Simulation summary

formula  system  theory  remark  elastic stiffness constant C11 [GPa]  elastic stiffness constant C22 [GPa]  elastic stiffness constant C33 [GPa]  elastic stiffness constant C23 [GPa]  elastic stiffness constant C13 [GPa]  elastic stiffness constant C12 [GPa]
polar o-ZrO2 with 6.25% of the cations replaced by Ge  (001)-oriented film, ε = 0% (biaxial), one Zr30Ge2O64 special quasirandom structure, monodomain, x1 along the long cell axis, x3 along P referenced to fluorite  r2SCAN  not checked against measurements  282  371  380  131  86  110